Computed values

According to r²SCAN+rVV10, rhombohedral K3Pa3PuTe8 in R-3m has a zz component of the K electric-field-gradient tensor in its principal axis system of -0.75 ×10²¹ V/m², a η of the EFG at K of 0.57, a K quadrupolar coupling magnitude of 1.10 MHz and a K NQR frequency ν_NQR (highest line) of 0.580 MHz.
At the DFT (r2SCAN) level, orthorhombic CaIrAl4 in Pmma shows a zz component of the Ir electric-field-gradient tensor in its principal axis system of -6.72 ×10²¹ V/m² and a η of the EFG at Ir of 0.58.
At the DFT (r2SCAN) level, orthorhombic Ti6PtZn5 in Cmmm shows a zz component of the Pt electric-field-gradient tensor in its principal axis system of -14.2 ×10²¹ V/m² and a η of the EFG at Pt of 0.76.
According to DFT (r2SCAN), trigonal Tl3HgCd2F9 in P-3m1 has a zz component of the Hg electric-field-gradient tensor in its principal axis system of 1.45 ×10²¹ V/m², a η of the EFG at Hg of 0.00, a Hg quadrupolar coupling magnitude of 13.5 MHz and a Hg NQR frequency ν_NQR (highest line) of 6.76 MHz.
At the DFT (r2SCAN) level, Fe3Pd4Pt in Pmma shows a zz component of the Pt electric-field-gradient tensor in its principal axis system of -7.76 ×10²¹ V/m² and a η of the EFG at Pt of 0.12.
At the DFT (r2SCAN) level, tetragonal Pd4Pt4Cu in I4/mmm shows a zz component of the Pt electric-field-gradient tensor in its principal axis system of 4.79 ×10²¹ V/m² and a η of the EFG at Pt of 0.06.
According to DFT (r2SCAN), orthorhombic K3OsN3 in Cmcm has a zz component of the Os electric-field-gradient tensor in its principal axis system of 63.8 ×10²¹ V/m², a η of the EFG at Os of 0.17, an Os quadrupolar coupling magnitude of 1327 MHz and an Os NQR frequency ν_NQR (highest line) of 667 MHz.
At the r²SCAN+rVV10 level, IrS2 in P-1 shows a zz component of the Ir electric-field-gradient tensor in its principal axis system of -23.3 ×10²¹ V/m², a η of the EFG at Ir of 0.29, an Ir quadrupolar coupling magnitude of 460 MHz and an Ir NQR frequency ν_NQR (highest line) of 233 MHz.
According to DFT (r2SCAN), tetragonal Zr5VAu2 in P-4m2 has a zz component of the Au electric-field-gradient tensor in its principal axis system of 2.13 ×10²¹ V/m² and a η of the EFG at Au of 0.28.
At the DFT (r2SCAN) level, tetragonal Zr5Co4Pt in P4/mmm shows a zz component of the Pt electric-field-gradient tensor in its principal axis system of -15.0 ×10²¹ V/m² and a η of the EFG at Pt of 0.00.
According to DFT (r2SCAN), tetragonal ZrPdPt2 in P4/mmm has a zz component of the Pt electric-field-gradient tensor in its principal axis system of -12.6 ×10²¹ V/m² and a η of the EFG at Pt of 0.64.
According to DFT (r2SCAN), Sc2Ir2O7 in Fd-3m has a zz component of the Ir electric-field-gradient tensor in its principal axis system of -6.51 ×10²¹ V/m² and a η of the EFG at Ir of 0.00.
At the DFT (r2SCAN) level, orthorhombic HgBeSe2 in Pna21 shows a zz component of the Hg electric-field-gradient tensor in its principal axis system of 5.34 ×10²¹ V/m², a η of the EFG at Hg of 0.56, a Hg quadrupolar coupling magnitude of 50.0 MHz and a Hg NQR frequency ν_NQR (highest line) of 26.3 MHz.
According to DFT (r2SCAN), orthorhombic Y2ScMg in Cmmm has a zz component of the Mg electric-field-gradient tensor in its principal axis system of -0.29 ×10²¹ V/m², a η of the EFG at Mg of 0.86, a Mg quadrupolar coupling magnitude of 1.41 MHz and a Mg NQR frequency ν_NQR (highest line) of 0.380 MHz.
At the DFT (r2SCAN) level, orthorhombic NaAuIn2 in Cmcm shows a zz component of the Au electric-field-gradient tensor in its principal axis system of 15.6 ×10²¹ V/m² and a η of the EFG at Au of 0.01.
At the DFT (r2SCAN) level, tetragonal NiIrGaAl in P4mm shows a zz component of the Ir electric-field-gradient tensor in its principal axis system of 2.16 ×10²¹ V/m² and a η of the EFG at Ir of 0.00.
According to r²SCAN+rVV10, IrVSe4 in Cm has a zz component of the Ir electric-field-gradient tensor in its principal axis system of 9.77 ×10²¹ V/m², a η of the EFG at Ir of 0.32, an Ir quadrupolar coupling magnitude of 193 MHz and an Ir NQR frequency ν_NQR (highest line) of 98.0 MHz.
At the DFT (r2SCAN) level, orthorhombic LaGd2Mg3Pd2Au in Amm2 shows a zz component of the Au electric-field-gradient tensor in its principal axis system of 7.17 ×10²¹ V/m², a η of the EFG at Au of 0.19, an Au quadrupolar coupling magnitude of 94.9 MHz and an Au NQR frequency ν_NQR (highest line) of 47.7 MHz.
According to DFT (r2SCAN), orthorhombic LaPtAg in Pmma has a zz component of the Pt electric-field-gradient tensor in its principal axis system of 30.7 ×10²¹ V/m² and a η of the EFG at Pt of 0.55.
At the DFT (r2SCAN) level, Li8AuCd3 in Cm shows a zz component of the Au electric-field-gradient tensor in its principal axis system of 7.99 ×10²¹ V/m², a η of the EFG at Au of 0.56, an Au quadrupolar coupling magnitude of 106 MHz and an Au NQR frequency ν_NQR (highest line) of 55.5 MHz.
At the DFT (r2SCAN) level, orthorhombic Mg2Pd3Pt in Cmmm shows a zz component of the Pt electric-field-gradient tensor in its principal axis system of -4.16 ×10²¹ V/m² and a η of the EFG at Pt of 0.13.
At the r²SCAN+rVV10 level, monoclinic Ba3AuN in P21/m shows a zz component of the Au electric-field-gradient tensor in its principal axis system of -19.7 ×10²¹ V/m², a η of the EFG at Au of 0.08, an Au quadrupolar coupling magnitude of 261 MHz, an Au NQR frequency ν_NQR (highest line) of 130 MHz and a η of the EFG at N of 0.10.
According to r²SCAN+rVV10, monoclinic RbSrHgCl5 in C2/c has a zz component of the Hg electric-field-gradient tensor in its principal axis system of -10.2 ×10²¹ V/m², a η of the EFG at Hg of 0.95, a Hg quadrupolar coupling magnitude of 95.3 MHz and a Hg NQR frequency ν_NQR (highest line) of 54.3 MHz.
At the r²SCAN+rVV10 level, monoclinic HgIn2ICl in C2/m shows a zz component of the Hg electric-field-gradient tensor in its principal axis system of 8.77 ×10²¹ V/m², a η of the EFG at Hg of 0.12, a Hg quadrupolar coupling magnitude of 82.1 MHz and a Hg NQR frequency ν_NQR (highest line) of 41.1 MHz.